DFT results

With dielectric-dependent range-separated hybrid r2SCAN, we obtain for V_Se in free-standing monolayer InSe (remark: such values missed their lab check) a (+2/+1) double donor level above the valence band of 0.48 eV, a (+2/+1) double donor level below the conduction band of 2.69 eV, a vacuum-aligned ε(+2/+1) of -6.46 eV, a (+1/0) donor level above the valence band of 0.81 eV, a (+1/0) donor level below the conduction band of 2.37 eV and a vacuum-aligned ε(+1/0) of -6.14 eV.
Calculations on Y on Cd's site in zinc-blende CdS (space group F-43m) with DD-RSH-CAM + a hydrogenic model with r2SCAN's band mass (remark: this method missed its lab check) yield a (+1/0) donor level above the valence band of 2.65 eV and a (+1/0) donor level below the conduction band of 0.03 eV.
Calculations on F_O-V_O in m-HfO2 (on O bonded to 3 Hf at 2.08 Å on average and O bonded to 3 Hf at 2.08 Å on average, magnetization 1 μB per cell at charge +2 and 0 μB per cell at charge +1, not the lowest-energy form at charge +1) with r2SCAN meta-GGA (remark: the pair isn't bound at some charges; this method missed its lab check) yield a (+2/+1) double donor level above the valence band of 3.20 eV and a (+2/+1) double donor level below the conduction band of 1.39 eV.
Calculations on the point defect S_O in alpha-Al2O3 (μ_tot(q = +1) = 1 μB, μ_tot(q = 0) = 0 μB) with HISS (remark: one charge is never the lowest (negative U); this method missed its lab check) yield a (+1/0) donor level above the valence band of 2.28 eV and a (+1/0) donor level below the conduction band of 7.16 eV.
With r2SCAN+rVV10+SOC, we obtain for Cl on S's site in free-standing monolayer WSSe (Janus 2H) (remark: such values missed their lab check) a (+1/0) donor level above the valence band of 1.05 eV, a (+1/0) donor level below the conduction band of 0.53 eV, a vacuum-aligned ε(+1/0) of -4.38 eV, a (0/-1) acceptor level above the valence band of 1.82 eV, a (0/-1) acceptor level below the conduction band of -0.25 eV and a vacuum-aligned ε(0/-1) of -3.60 eV.
With HSE06 hybrid DFT, we obtain for the point defect Fe_Si in sinoite (Si2ON2) (remark: less sure for a partly filled d or f shell; the host's gap may be too narrow; this method missed its lab check) a (+1/0) donor level above the valence band of 0.20 eV, a (+1/0) donor level below the conduction band of 6.39 eV, a (0/-1) acceptor level above the valence band of 1.12 eV, a (0/-1) acceptor level below the conduction band of 5.48 eV, a (-1/-2) double acceptor level above the valence band of 4.65 eV and a (-1/-2) double acceptor level below the conduction band of 1.95 eV.
Calculations on Se_Mo defect in a free-standing 2H-MoSe2 monolayer with HSE06 hybrid DFT (remark: the defect holds the carrier little better than the perfect sheet does; an unsure charge correction; such values missed their lab check) yield a (-1/-2) double acceptor level above the valence band of 2.38 eV, a (-1/-2) double acceptor level below the conduction band of -0.40 eV and a vacuum-aligned ε(-1/-2) of -3.35 eV.
Calculations on O_i in a-In-Ga-Zn-O (In:Ga:Zn = 2:3:1) (at a site where it rests at charge 0 as a peroxide ion, with O bonded to Ga at 1.93 Å, In at 2.18 Å, In at 2.41 Å, and O bonded to Ga at 2.04 Å, Ga at 2.25 Å) with HSE06 hybrid DFT (remark: a learned potential made the glass; not checked against measurements, and a related check on crystals missed; one site in one model) yield a (0/-2) transition level above the valence band of 1.53 eV.
Calculations on Cl on S's site beside Cl on S's site in the same plane in free-standing monolayer 2H-WS2 with r2SCAN+rVV10+SOC (remark: such values missed their lab check) yield a (+2/+1) double donor level above the valence band of -0.04 eV, a (+2/+1) double donor level below the conduction band of 1.75 eV, a vacuum-aligned ε(+2/+1) of -5.77 eV, a (+1/0) donor level above the valence band of 0.89 eV, a (+1/0) donor level below the conduction band of 0.82 eV and a vacuum-aligned ε(+1/0) of -4.83 eV.
With G0W0 from r2SCAN + r2SCAN relaxation energies, we obtain for the point defect As_Sc in monoclinic ordered Sc0.125Al0.875N (space group Cm, no. 8) (alloy with an ordered atomic arrangement) (remark: the host's gap may be too narrow; not converged with the cell's size; not checked against measurements) a (+2/0) transition level above the valence band of 3.76 eV.
With dielectric-dependent range-separated hybrid r2SCAN, we obtain for Ti on an outer site of S in free-standing monolayer TiS3 (remark: depends on the cell's size; such values missed their lab check) a (0/-1) acceptor level above the valence band of 1.28 eV, a (0/-1) acceptor level below the conduction band of 0.22 eV and a vacuum-aligned ε(0/-1) of -4.74 eV.
Calculations on the point defect Fe_Ge in α-GeTe (space group R3m, no. 160) with r2SCAN+rVV10 with HSE06 band edges (remark: spin-orbit coupling matters here, and is left out; less sure for a partly filled d or f shell; this method missed its lab check) yield a (0/-1) acceptor level above the valence band of 0.48 eV and a (0/-1) acceptor level below the conduction band of 0.23 eV.